DFT results

| crystal | case | functional | remark | absolute difference in E_vac between the top and bottom surfaces [eV] |
|---|---|---|---|---|
| antipolar Pbca Hf0.5Zr0.5O2 (011) slab in vacuum (8 cation layers) | Miller indices referred to a 10.0 × 5.2 × 5.1 Å cell, alternating Hf and Zr planes, 3 H2O adsorbed per 73 Å² cell on each surface | LDA on r2SCAN+rVV10 geometries | not checked against measurements; sensitive to the arrangement of H | 0.10 |